First-principles data

## diamond (carbon), C_i-C_i, charge 0, C1 symmetry, local vibrational mode: the 2nd highest of 5 found about its light atoms
r2SCAN results
remark: the defect has a further local mode, which wasn't calculated
share of the mode's kinetic energy (on the defect's C with the shorter distance to its nearest C): 0.50
share of the mode's kinetic energy (on a C 1.34 Å from the defect's C): 0.21
share of the mode's kinetic energy (on a C 1.28 Å from the defect's C): 0.12
share of the mode's kinetic energy (on a C 1.37 Å from the defect's C): 0.12
share of the mode's kinetic energy (on a nearby C): 0.03
angle of the motion from a ⟨111⟩ direction (for the defect's C with the shorter distance to its nearest C): 7 degrees

## indium phosphide, Be_In-O_P, charge 0, C3v symmetry, local vibrational mode: the 8th highest of 8, in a phonon gap
r2SCAN results
share of the mode's kinetic energy (on the defect's O): 0.74
share of the mode's kinetic energy (on the defect's Be): 0.05
share of the mode's kinetic energy (on an In 2.19 Å from the defect's O, the highest in share of 3 such): 0.05
share of the mode's kinetic energy (on an In 2.19 Å from the defect's O, the 2nd highest in share of 3 such): 0.05
share of the mode's kinetic energy (on an In 2.19 Å from the defect's O, the 3rd highest in share of 3 such): 0.05
angle of the motion from a ⟨111⟩ direction (for the defect's O): 0 degrees

## HfO2 (space group Pca21), C on O's site next to Si on Hf's site, charge +2, at a 4-fold site of O, C1 symmetry, local vibrational mode: the 3rd highest of 3, shared by the defect's C and Si
r2SCAN results
remark: the structure may be metastable in r2SCAN
share of the mode's kinetic energy (on the defect's C): 0.39
share of the mode's kinetic energy (on an O 1.46 Å from the defect's C): 0.24
share of the mode's kinetic energy (on the defect's Si): 0.13
share of the mode's kinetic energy (on an O 1.68 Å from the defect's Si): 0.06
share of the mode's kinetic energy (on an O 1.56 Å from the defect's C): 0.05
share of the mode's kinetic energy (on an O 1.69 Å from the defect's Si): 0.05

## cubic Y2O3 (space group Ia-3), Al on Y's site next to Al on Y's site, charge 0, C1 symmetry, local vibrational mode: the 3rd highest of 3, mostly of atoms other than the defect's Al and Al
r2SCAN results
remark: the structure may be metastable in r2SCAN; may lie within the host's longitudinal optical band
share of the mode's kinetic energy (on an O 1.85 Å from the defect's Al, the lower in share of 2 such): 0.04
share of the mode's kinetic energy (on an O 1.99 Å from the defect's Al): 0.03
share of the mode's kinetic energy (on the defect's Al with the shorter distance to its nearest O): 0.02

## cubic boron arsenide (space group F-43m), point defect H_i, charge -1, C3v symmetry, local vibrational mode: the 3rd highest of 4, mostly of atoms other than the defect's H, 2-fold degenerate
r2SCAN results
remark: may lie within the host's longitudinal optical band
share of the mode's kinetic energy (on a B 1.20 Å from the defect's H): 0.71

## gallium phosphide, N_P-H_i, charge 0, C3v symmetry, local vibrational mode: the 2nd highest of 4, a bend or wag of H across its bond to N, 2-fold degenerate
r2SCAN results
share of the mode's kinetic energy (on the defect's H): 0.95
share of the mode's kinetic energy (on the defect's N): 0.05

## zinc oxide, N_O-Na_Zn, charge +4, C1 symmetry, local vibrational mode: the 5th highest of 5 found about its light atoms, in a phonon gap
r2SCAN results
remark: further local modes may be missing
share of the mode's kinetic energy (on the defect's N): 0.25
share of the mode's kinetic energy (on a nearby O, the higher in share of 2 such): 0.19
share of the mode's kinetic energy (on a nearby O, the lower in share of 2 such): 0.17
share of the mode's kinetic energy (on an O 1.27 Å from the defect's N): 0.10
share of the mode's kinetic energy (on a Na 2.67 Å from the defect's N): 0.06
angle of the motion from the c axis (for the defect's N): 22 degrees

## zinc-blende GaAs (space group F-43m), N on As's site next to interstitial H, charge 0, C3v symmetry, local vibrational mode: the 3rd highest of 4, 2-fold degenerate
r2SCAN results
share of the mode's kinetic energy (on the defect's N): 0.88
share of the mode's kinetic energy (on the defect's H): 0.04
share of the mode's kinetic energy (on a Ga 2.05 Å from the defect's N, the highest in share of 3 such): 0.03
share of the mode's kinetic energy (on a Ga 2.05 Å from the defect's N, the 2nd highest in share of 3 such): 0.03
share of the mode's kinetic energy (on a Ga 2.05 Å from the defect's N, the 3rd highest in share of 3 such): 0.03

## gallium nitride, Zn_Ga-Be_i, charge +1, Cs symmetry, local vibrational mode: the 5th highest of 7, in a phonon gap
r2SCAN results
share of the mode's kinetic energy (on a Ga 2.61 Å from the defect's Be): 0.02
angle of the motion from the c axis (for the defect's Be): 8 degrees

## 4H-silicon carbide, Mg_Si-Sc_Si, 4H polytype, charge -1, Cs symmetry, local vibrational mode: the highest of 3, mostly of atoms other than the defect's Mg, in a phonon gap
r2SCAN results
remark: the ground state's spin is unsure
share of the mode's kinetic energy (on a C 2.05 Å from the defect's Mg): 0.29
share of the mode's kinetic energy (on a nearby C, the highest in share of 3 such): 0.17
share of the mode's kinetic energy (on a nearby C, the 2nd highest in share of 3 such): 0.16
share of the mode's kinetic energy (on a nearby C, the 3rd highest in share of 3 such): 0.05
share of the mode's kinetic energy (on the defect's Mg): 0.04

## 2H-tungsten disulfide (space group P63/mmc), point defect N_S, 2H polytype, at the measured lattice, charge 0, C3v symmetry, local vibrational mode: the 2nd highest of 3, 2-fold degenerate
r2SCAN results
share of the mode's kinetic energy (on the defect's N): 0.96

## rutile germanium dioxide, As_Ge-H_i, charge 0, C1 symmetry, local vibrational mode: the 2nd highest of 2, a bend or wag of H across its bond to O
r2SCAN results
share of the mode's kinetic energy (on the defect's H): 0.95
share of the mode's kinetic energy (on an O 0.98 Å from the defect's H): 0.04
angle of the motion from the c axis (for the defect's H): 76 degrees